First-principles data

ScMg3TiSb4 in P63/mmc by r2SCAN+rVV10 => mass density 5.08 g/cm^3, decomposition energy ΔE_d (compound minus competing phases) 138 meV per atom, cohesive energy E_c 3.38 eV atom⁻¹, density of states at the Fermi energy 0.35 per eV per atom
BeMnF6 in P21/m by DFT-r2SCAN => mass density 2.91 g/cm^3, decomposition energy ΔE_d (compound minus competing phases) 17 meV per atom, cohesive energy E_c 4.44 eV atom⁻¹
GaCrGeS5 in Pmn21 by r2SCAN+rVV10 => mass density 3.37 g/cm^3, decomposition energy ΔE_d (compound minus competing phases) 25 meV per atom, cohesive energy E_c 4.00 eV atom⁻¹
ErHfZnSi2 in C2/m by DFT-r2SCAN => mass density 8.63 g/cm^3, decomposition energy ΔE_d (compound minus competing phases) 80 meV per atom, density of states at the Fermi energy 0.30 per eV per atom
La2TiAu4O2 in I4/mmm by DFT-r2SCAN => mass density 10.14 g/cm^3, decomposition energy ΔE_d (compound minus competing phases) 143 meV per atom, cohesive energy E_c 5.19 eV atom⁻¹, density of states at the Fermi energy 0.35 per eV per atom
BiMnSiO5 in C2/c by DFT-r2SCAN => mass density 6.47 g/cm^3, cohesive energy E_c 5.25 eV atom⁻¹
Mg2SnGeO6 in R3, spin polarization neglected by r2SCAN+U+rVV10 => mass density 5.37 g/cm^3
RbBaBi2MnFe3O10 in Pmm2 by DFT-r2SCAN => mass density 7.06 g/cm^3, cohesive energy E_c 4.72 eV atom⁻¹
Co4NiIr5 in R3m by DFT-r2SCAN => mass density 16.27 g/cm^3, decomposition energy ΔE_d (compound minus competing phases) 41 meV per atom, cohesive energy E_c 5.89 eV atom⁻¹, density of states at the Fermi energy 0.79 per eV per atom
MnCoGe2 in P6/mmm by DFT-r2SCAN => mass density 7.53 g/cm^3, decomposition energy ΔE_d (compound minus competing phases) 117 meV per atom, cohesive energy E_c 3.99 eV atom⁻¹, density of states at the Fermi energy 0.35 per eV per atom
In7Si2 in P4/mmm by DFT-r2SCAN => mass density 6.53 g/cm^3, cohesive energy E_c 2.77 eV atom⁻¹, density of states at the Fermi energy 0.41 per eV per atom
ZnSnO in Pm by r2SCAN+rVV10 => mass density 5.54 g/cm^3, decomposition energy ΔE_d (compound minus competing phases) 171 meV per atom, cohesive energy E_c 3.60 eV atom⁻¹
Mo4N3 in Imm2, spin polarization neglected by DFT-r2SCAN => mass density 9.31 g/cm^3, cohesive energy E_c 5.73 eV atom⁻¹, density of states at the Fermi energy 0.41 per eV per atom
Zn4HfN4 in C2/c by DFT-r2SCAN => mass density 7.04 g/cm^3, decomposition energy ΔE_d (compound minus competing phases) 10 meV per atom, cohesive energy E_c 4.02 eV atom⁻¹
W4Si3 in P4mm by DFT-r2SCAN => mass density 13.61 g/cm^3, decomposition energy ΔE_d (compound minus competing phases) 3 meV per atom, cohesive energy E_c 6.75 eV atom⁻¹, density of states at the Fermi energy 0.25 per eV per atom
Zn2OSe in P41212 by r2SCAN+rVV10 => mass density 5.55 g/cm^3, decomposition energy ΔE_d (compound minus competing phases) 124 meV per atom, cohesive energy E_c 3.35 eV atom⁻¹
K3Fe2GaO6 in P21 by DFT-r2SCAN => mass density 3.48 g/cm^3, decomposition energy ΔE_d (compound minus competing phases) 14 meV per atom, cohesive energy E_c 4.52 eV atom⁻¹
NaZnSb (sodium zinc antimonide) in P4/nmm by r2SCAN+rVV10 => mass density 4.88 g/cm^3, decomposition energy ΔE_d (compound minus competing phases) 11 meV per atom, cohesive energy E_c 2.26 eV atom⁻¹, density of states at the Fermi energy 0.08 per eV per atom
Ta4N5 in I4/m by DFT-r2SCAN => mass density 13.12 g/cm^3, decomposition energy ΔE_d (compound minus competing phases) 52 meV per atom, cohesive energy E_c 7.47 eV atom⁻¹, density of states at the Fermi energy 0.16 per eV per atom
V2O5 in P21/m, no spin by r2SCAN+U+rVV10 => mass density 3.54 g/cm^3; vs experiment: V2O5 (rhombic, Pmmn): density = 3.357 g/cm³ (291 K)
Bi3HfIr4O14 in R-3m by DFT-r2SCAN => mass density 11.19 g/cm^3, decomposition energy ΔE_d (compound minus competing phases) 49 meV per atom, cohesive energy E_c 5.10 eV atom⁻¹, density of states at the Fermi energy 0.35 per eV per atom
TiC (titanium carbide) in P63/mmc by DFT-r2SCAN => mass density 4.76 g/cm^3, cohesive energy E_c 6.90 eV atom⁻¹, density of states at the Fermi energy 0.187 per eV per atom; vs experiment: TiC (Fm-3m): density = 4.9 g/cm³ (whisker); TiC (rock salt, Fm-3m): cohesive energy = 7.3 eV per atom
(O2)6Al12(F2)F46 in P-1 by r2SCAN+rVV10 => mass density 2.80 g/cm^3, decomposition energy ΔE_d (compound minus competing phases) 15 meV per atom, cohesive energy E_c 4.32 eV atom⁻¹
Ni2GaAl3O8 in P4122 by DFT-r2SCAN => mass density 4.98 g/cm^3, decomposition energy ΔE_d (compound minus competing phases) -14 meV per atom, cohesive energy E_c 5.77 eV atom⁻¹
Sn3S5 in P21/m by r2SCAN+rVV10 => mass density 4.44 g/cm^3, cohesive energy E_c 3.73 eV atom⁻¹
YBiIrO5 in Pnma by r2SCAN+rVV10 => mass density 8.39 g/cm^3, decomposition energy ΔE_d (compound minus competing phases) 180 meV per atom, cohesive energy E_c 5.45 eV atom⁻¹, density of states at the Fermi energy 0.23 per eV per atom
GeW2S6 in C2/m by r2SCAN+rVV10 => mass density 6.15 g/cm^3, decomposition energy ΔE_d (compound minus competing phases) 140 meV per atom, cohesive energy E_c 4.97 eV atom⁻¹, density of states at the Fermi energy 0.23 per eV per atom
La3MoAs5 in P63/mcm by r2SCAN+rVV10 => mass density 7.14 g/cm^3, decomposition energy ΔE_d (compound minus competing phases) 95 meV per atom, cohesive energy E_c 5.00 eV atom⁻¹, density of states at the Fermi energy 0.61 per eV per atom
SrCuIn5 in P4/nmm by DFT-r2SCAN => mass density 6.75 g/cm^3, decomposition energy ΔE_d (compound minus competing phases) 97 meV per atom, cohesive energy E_c 2.74 eV atom⁻¹, density of states at the Fermi energy 0.31 per eV per atom
Lu2SnO4 in I4/m by r2SCAN+rVV10 => mass density 7.61 g/cm^3, decomposition energy ΔE_d (compound minus competing phases) 137 meV per atom, cohesive energy E_c 6.52 eV atom⁻¹
Lu3Fe2Si3 in Cmcm by DFT-r2SCAN => mass density 8.59 g/cm^3, decomposition energy ΔE_d (compound minus competing phases) 7 meV per atom, cohesive energy E_c 5.19 eV atom⁻¹, density of states at the Fermi energy 0.33 per eV per atom
TiNb2O4 in P1 by r2SCAN+U => mass density 5.48 g/cm^3, decomposition energy ΔE_d (compound minus competing phases) 74 meV per atom